DFT results

Compound & Space group & measured & Theory & Result \\
\hline
KTmS2 & R-3m & - & PBEsol & electronic DOS in a window of about ±0.2 eV centered on the Fermi energy 2.129 states/eV per atom; mean carrier speed at the Fermi energy 0.475 10⁵ m/s; near-EF spin polarization -95.41 %; maximum local spin moment 1.670 μ_B \\
MgCu2Sr2O2Se2 & I4/mmm, #139 & - & r2SCAN & heat of formation -1.90 eV per atom \\
Cu5Co3 & P4mm, #99 & - & BLYP & electronic DOS in a window of about ±0.2 eV centered on the Fermi energy 0.735 states/eV per atom; near-EF spin polarization -57.49 %; maximum local spin moment 1.587 μ_B \\
Kr & R-3m & Kr (solid, Fm-3m): refractive index = 1.346 (at 546.1 nm, solid at the triple point) & MVS & optical absorption threshold at 10 per micron 9.643 eV; reflectance at 589 nm 2.137 %; n(589 nm) 1.342; imaginary part of the refractive index at 589 nm 0.000; n(193 nm) 1.412; imaginary part of the refractive index at 193 nm 0.000 \\